r²SCAN ΔSCF on r²SCAN+rVV10 geometries run on clean Si(100)-p(2×2) with buckled dimers, surface Si atom (bonded to 3 Si, and to O of the adsorbate; 0.4 Å below the adsorbate-free surface's top heavy atom) beside reacted Mo(CO)6 (split into C5MoO5 (on Si) and CO (on Si)), coverage 0.85 per nm² (remark: its lab check passed, but had no case like this; other products may be lower) finished: core-level Si 2p3/2 binding energy (from the vacuum level of the adsorbate-free surface, calibrated to one measured line) = 105.22 eV, core-level Si 2p3/2 binding-energy shift (relative to the substrate's own line) = 0.98 eV, initial-state part of the Si 2p3/2 shift (relative to the substrate's own line) = 0.89 eV, final-state (screening) part of the Si 2p3/2 shift (relative to the substrate's own line) = 0.09 eV
PBEsol ΔSCF on r²SCAN+rVV10 geometries run on alpha-quartz SiO2(0001) bearing 9.7 geminal silanol groups per square nanometer, surface Si atom (bonded to 3 O, and to O of the adsorbate; 0.6 Å below the adsorbate-free surface's top heavy atom) beside adsorbed atomic O, coverage 0.70 per nm² (remark: its lab check passed, but had no case like this; at best metastable, as a reacted form is lower; a bond of the surface opens) finished: core-level Si 2p3/2 binding energy (from the vacuum level of the adsorbate-free surface, calibrated to one measured line) = 108.14 eV, core-level Si 2p3/2 binding-energy shift (relative to the substrate's own line) = -0.29 eV
PBEsol ΔSCF on r²SCAN+rVV10 geometries run on clean NiSi(010) slab (Miller indices referred to the Pnma cell with b shortest), surface Si atom (bonded to 6 Ni and Si, and to Mo of the adsorbate; 1.1 Å below the adsorbate-free surface's top heavy atom) beside intact adsorbed MoO2Cl2, coverage 0.89 per nm² (remark: its lab check passed, but had no case like this; the thin slab distorts; the surface is metastable, as it has a lower form) finished: core-level Si 2p3/2 binding energy (from the Fermi level, calibrated to one measured line) = 99.71 eV, core-level Si 2p3/2 binding-energy shift (relative to the substrate's own line) = -0.06 eV